First-principles data

Within r2SCAN, DyTaN2 (10-11) (P6_3/mmc) is found to have a γ_surf of 2.28 J/m^2.
Within r2SCAN, ordered W0.5Mo0.5I2 (Cmc2_1) is found to have a total magnetic moment per atom of 0.00 μB/atom.
Ta4CoSi (P4/mbm) was studied in r2SCAN, intrinsic part, bands filled at 300 K, where its r2SCAN spin Hall conductivity with spin polarization parallel to the spin current equals 203 ħ/e S/cm and its spin Hall conductivity σSH from the r2SCAN meta-GGA equals -427 ħ/e S/cm.
Within Boltzmann equation in PET-MAD, on a structure that the potential relaxed and DFT didn't, Sr2LaBiSc2Hf2O12 (Cc) (temperature: 300) is found to have an off-diagonal share of the lattice thermal conductivity at 300 K in an MLIP-based BTE calculation of 57.78 %, a four-phonon scattering rate normalized to the total rate for heat-carrying phonons at 300 K (BTE with MLP force constants) of 14.2 %, a phonon mean free path at 50% cumulative lattice thermal conductivity at 300 K (BTE, machine-learning potential) of 8.6 nm, a phonon thermal conductivity along a at 300 K from the BTE with MLIP force constants of 1.25 W/m-K, a κL along b at 300 K (BTE, MLIP) of 1.12 W/m-K and a c-axis lattice thermal conductivity at 300 K from the Boltzmann transport equation with a machine-learned potential of 1.30 W/m-K.
Within HSEsol, LiAl(CN2)2 (Pbcn) is found to have a total magnetic moment per atom of 0.00 μB/atom.
BiSb7O19 (Pc) (temperature: 300, mass of: Bi, mass: 27.0) was studied in Boltzmann equation in r2SCAN, with Bi's mass set to 27, where its mean fractional linewidth ⟨Γ/ω⟩ at T = 300 K from the phonon BTE (r2SCAN, one element assigned a different mass) equals 1.63 %, its coherence fraction κC/(κP + κC) at 300 K from r2SCAN BTE calculations with one element's mass modified equals 11.99 %, its Γ_4ph/Γ_total of heat-carrying phonons at 300 K (r2SCAN, BTE, mass of one element changed) equals 11.5 % and its phonon mean free path at 50% cumulative lattice thermal conductivity at 300 K (BTE, r2SCAN, one element's mass changed) equals 29.7 nm.
Within r2SCAN, the (1-10) surface of Ta10Ga5GeC2 (P1) is found to have a γ_surf of 1.89 J/m^2.
CaCeNb2O8 (C2) was studied in r2SCAN, where its bulk elastic modulus equals 133 GPa.
Within r2SCAN, Y2NiBeSi2 (Pmm2) is found to have a mass density of 4.66 g cm⁻³, an energy relative to competing phases of 17 meV per atom, an E_coh of 5.10 eV per atom and a DOS(EF) of 0.47 per eV per atom.
Within PBEsol, zincblende magnesium selenide is found to have a total magnetic moment per atom of 0.00 μB/atom.
NaV4O9 (Pc) was studied in r2SCAN+U (remark: the magnetic order is undecided), where its largest site-resolved magnetic moment equals 0.68 Bohr magnetons and its Js equals 0.07 T.
Within r2SCAN, the (11-24) surface of KZnAs (P63/mmc) is found to have a γ_surf of 0.47 J/m^2.